crystal & symmetry & method & result \\
\hline
Cs2HgBr & Cmcm & AM05 & electronic density of states near the Fermi level (within about 0.4 eV) 0.427 states/eV per atom \\
Ga2Sb & P63/mmc & DFT-r2SCAN & electronic density of states near the Fermi level (within about 0.4 eV) 0.330 states/eV per atom; Γ-point frequency of the computational cell's topmost phonon branch 133.4 cm-1 \\
ordered YTe0.75Se1.25 & Fmm2 & DFT-PBEsol & electronic density of states near the Fermi level (within about 0.4 eV) 0.180 states/eV per atom; Γ-point frequency of the computational cell's topmost phonon branch 199.1 cm-1 \\
InGa2AlP2N2 & Pmm2 & DFT (LDA) & electronic density of states near the Fermi level (within about 0.4 eV) 0.086 states/eV per atom \\